Simulation summary

| Formula | Space group | System | Functional | Remark | Result | experimental value |
|---|---|---|---|---|---|---|
| Fe2IrAl3 | P4/mmm | (110) surface, 6.2 Å film | hybrid DFT (HSE06) | doubtful: it includes the strain energy of another functional's geometry | surface formation energy 1.6 J/m² | - |
| theta-alumina | - | point defect Re_Al (4-fold site), x_Re = 6.25% | r2SCAN+rVV10 | doubtful | theoretical largest spacing between adjacent energy levels near the Fermi level 2.113 eV | undoped Al2O3 (θ, C2/m): band gap = 7.4 eV |
| Ag2CdSiTe4 | I-42m | (100) surface, 9.4 Å film | DFT-PBEsol | - | conduction band minimum below the vacuum level 4.7 eV | - |
| FeNi3P2(110) surface | C2/c | 13.5 Å thick layer | DFT (LDA) | - | density of states N(E) averaged over approximately E_F ± 0.2 eV 0.490 states/eV per atom | - |
| Heusler TiCo2Ga | - | point defect Cu_Co, 1 out of 16 | DFT-PBEsol | - | density of states N(E) averaged over approximately E_F ± 0.4 eV 0.595 states/eV per atom; DOS spin polarization near E_F 25.89 %; total magnetic moment per cell 6.185 Bohr magnetons; largest local spin magnetic moment μ_spin 0.740 Bohr magnetons | - |
| Ru3Rh | P-6m2 | point defect Co_Rh (site 2 of 2), x_Co = 16.7% | r2SCAN+rVV10 | - | density of states N(E) averaged over approximately E_F ± 0.4 eV 0.918 states/eV per atom; DOS spin polarization near E_F 0.35 %; largest local spin magnetic moment μ_spin 1.756 Bohr magnetons | - |
| K2MnGeF6 | R-3 | (10-10) surface, 7.0 Å film | DFT (r2SCAN) | - | net magnetic moment μ 0.5 μ_B/atom | - |
| Sc3SnO | P4/mbm | (101) surface, 12.7 Å film | DFT-PBEsol | - | density of states N(E) averaged over approximately E_F ± 0.2 eV 0.982 states/eV per atom | - |
| Co | - | (0001) film, about 15 Å thick, with Fe for the outermost Co | DFT-PBEsol | - | net magnetic moment μ 1.8 μ_B/atom | - |
| C11b molybdenum digermanide | - | point defect Mn_Ge, x_Mn = 25% | DFT-PBEsol | - | lattice parameter a 3.263 Å; length of lattice vector c 8.243 Å; mean dopant–neighbour distance over the 10 closest atoms 2.693 Å; change in average atomic volume -1.357 % | - |
| In3Ga2P2As3 | Cm | (010) surface, 8.2 Å film | DFT (LDA) | - | conduction band minimum below the vacuum level 4.0 eV | - |
| SrY2Ni4Ga2 | C2/m | - | r2SCAN+rVV10 | - | cell volume per atom 18 A^3/atom | - |
| Ga2Se2Te | I41md | point defect Ag_Ga, 1 out of 12 | DFT-PBEsol | - | theoretical largest spacing between adjacent energy levels near the Fermi level 1.261 eV; theoretical ε(lowest unoccupied) − ε(highest occupied) 0.000 eV | - |
| YZnNiGe2 | I-4m2 | - | hybrid DFT (HSE06) | - | density of states N(E) averaged over approximately E_F ± 0.2 eV 0.180 states/eV per atom | - |
| ordered PbSe0.8Te0.2(110) surface | I4/mmm | 12.4 Å thick layer | HISS | - | conduction band minimum below the vacuum level 3.3 eV | - |
| Cs4Sn2Br3ClI4 | C2/m | - | hybrid DFT (HSE06) | - | cell volume per atom 47 A^3/atom | - |
| PtNiCu2 | I4/mmm | neutral point defect V_Cu, vs. pure elements, 32 atoms/cell | PET-OMat-S (machine-learned potential) | - | ΔE_f 1.4 eV | - |
| BaIn6AlGa | P4mm | - | hybrid DFT (HSE06) | - | density of states N(E) averaged over approximately E_F ± 0.4 eV 0.419 states/eV per atom | - |
| Ba3Cr2S6 | R-3c | neutral point defect V_Cr (site 2 of 2), periodic cell with 44 atoms | hybrid DFT (HSE06) | not the ground state | theoretical largest spacing between adjacent energy levels near the Fermi level 1.584 eV; total magnetic moment per cell 18 Bohr magnetons; largest local spin magnetic moment μ_spin 3.035 Bohr magnetons | - |
| AgCu2I4 | P-42m | - | DFT-PBEsol | - | density of states N(E) averaged over approximately E_F ± 0.4 eV 0.710 states/eV per atom | - |
| Ni8Sn2Sb(001) surface | Immm | 16.4 Å thick layer | rev-vdW-DF2 | - | vacuum work function 4.7 eV | - |
| Li2TiF6 | P-31m | O substituting for F, 16.7% O | DFT-PBEsol | - | lattice parameter a 4.926 Å; length of lattice vector c 4.427 Å; mean dopant–neighbour distance over the 3 closest atoms 2.015 Å; change in average atomic volume 1.581 % | - |
| MgInBr3(010) surface | Pnma | 3.9 Å thick layer | PET-OMAD-S (machine-learned potential) | - | surface formation energy 0.1 J/m² | - |
| CuIn2AsTe2 | I-4m2 | neutral point defect Cu_In, periodic cell with 30 atoms | PBEsol+D3 | - | theoretical ε(lowest unoccupied) − ε(highest occupied) 0.000 eV | - |